compound & symmetry & case & functional & remark & result \\
\hline
RuFe2ZnC & P4/mmm & - & PBEsol+SOC & - & electronic DOS in a window of about ±0.2 eV centered on the Fermi energy 0.668 states/eV per atom; largest local spin magnetic moment μ_spin 1.877 μB; maximum absolute local orbital moment 0.060 μB \\
La3Tl & Pm-3m & - & HISS & - & electronic DOS in a window of about ±0.2 eV centered on the Fermi energy 1.102 states/eV per atom; average Fermi velocity 3.488 10⁵ m/s \\
CaMg2Ag4 & I4/mmm & - & PBEsol & doubtful & electronic DOS in a window of about ±0.2 eV centered on the Fermi energy 0.344 states/eV per atom \\
full-Heusler ZrCo2Ga & Fm-3m & - & PBEsol & - & electronic DOS in a window of about ±0.2 eV centered on the Fermi energy 0.507 states/eV per atom; average Fermi velocity 3.079 10⁵ m/s; near-E_F spin polarization 57.43 %; largest local spin magnetic moment μ_spin 0.570 μB \\
Y2Pd3ZnSi4 & P-4m2 & +2% biaxial strain parallel to (001) & HSE06 & - & electronic DOS in a window of about ±0.2 eV centered on the Fermi energy 0.243 states/eV per atom; energy difference ΔE with respect to the unstrained lattice 5.614 meV/atom; direction-averaged in-plane stress σ_ip (positive for tension) 2.830 GPa \\
TiV2Cu & P4mm & - & MS-B86bl & - & electronic DOS in a window of about ±0.2 eV centered on the Fermi energy 1.142 states/eV per atom; average Fermi velocity 2.529 10⁵ m/s \\
Hf2Ir2Co2InGa & P-4m2 & +2% biaxial strain parallel to (001) & OFR2 & - & electronic DOS in a window of about ±0.2 eV centered on the Fermi energy 0.623 states/eV per atom \\
Ag2Cu2Zn & R-3m & - & PBEsol & - & electronic DOS in a window of about ±0.2 eV centered on the Fermi energy 0.278 states/eV per atom \\
VPSe & Immm & - & r2SCAN & - & electronic DOS in a window of about ±0.2 eV centered on the Fermi energy 0.529 states/eV per atom; near-E_F spin polarization 28.29 %; largest local spin magnetic moment μ_spin 0.749 μB \\
Rh & - & - & TM & - & electronic DOS in a window of about ±0.2 eV centered on the Fermi energy 1.317 states/eV per atom; average Fermi velocity 6.058 10⁵ m/s \\
RuPdNi2B2 & Fmm2 & -2.4% (010) biaxial strain, out-of-plane dimension fixed & OFR2 & doubtful: the average over energy may be far from the value at the Fermi level itself, and can even change the other way & electronic DOS in a window of about ±0.2 eV centered on the Fermi energy 0.442 states/eV per atom \\
ScH3 & R-3c & at 10 GPa & WC & - & electronic DOS in a window of about ±0.2 eV centered on the Fermi energy 0.111 states/eV per atom \\
ScTiSnN & P-3m1 & - & SCAN+rVV10 & - & electronic DOS in a window of about ±0.2 eV centered on the Fermi energy 0.476 states/eV per atom \\
VSn2Se6 & C2/m & +2% uniaxial strain along [010] & MS-PBEl & - & electronic DOS in a window of about ±0.2 eV centered on the Fermi energy 0.302 states/eV per atom; near-E_F spin polarization 64.41 %; largest local spin magnetic moment μ_spin 1.495 μB \\
TaMoRuIr5 & Pmm2 & - & PBEsol & - & electronic DOS in a window of about ±0.2 eV centered on the Fermi energy 0.505 states/eV per atom \\
Zr2TiGe2 & P4/mbm & with the lattice vectors of Zr2TiSi2 & OFR2 & - & electronic DOS in a window of about ±0.2 eV centered on the Fermi energy 0.965 states/eV per atom \\
Ag7Cu & C2/m & - & r2SCAN & - & electronic DOS in a window of about ±0.2 eV centered on the Fermi energy 0.244 states/eV per atom \\
MnCuCoAl & F-43m & - & PBEsol & - & electronic DOS in a window of about ±0.2 eV centered on the Fermi energy 0.685 states/eV per atom; average Fermi velocity 4.131 10⁵ m/s; near-E_F spin polarization -25.34 %; G_H 61.19 GPa; Young's modulus (Voigt–Reuss–Hill average) 163.3 GPa; elastic constant C11 187.4 GPa \\
AgGa & Pm-3m & - & PBEsol & - & electronic DOS in a window of about ±0.2 eV centered on the Fermi energy 0.369 states/eV per atom; average Fermi velocity 11.08 10⁵ m/s \\
Zr3Rh2PdAlIn2 & Amm2 & -1% biaxial strain in the (001) plane & rev-vdW-DF2 & - & electronic DOS in a window of about ±0.2 eV centered on the Fermi energy 0.518 states/eV per atom \\
Pd3Cu7 & C2/m & - & LDA & - & electronic DOS in a window of about ±0.2 eV centered on the Fermi energy 0.314 states/eV per atom \\
MnPd2Co & I4/mmm & - & LDA & - & electronic DOS in a window of about ±0.2 eV centered on the Fermi energy 1.182 states/eV per atom; average Fermi velocity 2.272 10⁵ m/s; near-E_F spin polarization -13.20 %; largest local spin magnetic moment μ_spin 3.369 μB; MAE (positive for easy axis) 0.176 meV/atom; volumetric magnetocrystalline anisotropy K_mc (positive for easy axis, negative for easy plane) 2.198 MJ/m³ \\
BaCdCu2P2 & P-3m1 & with the lattice vectors of BaMgCu2P2 & rSCAN & - & electronic DOS in a window of about ±0.2 eV centered on the Fermi energy 0.091 states/eV per atom \\
Hf & Im-3m & - & WC & - & electronic DOS in a window of about ±0.2 eV centered on the Fermi energy 1.744 states/eV per atom; average Fermi velocity 4.186 10⁵ m/s \\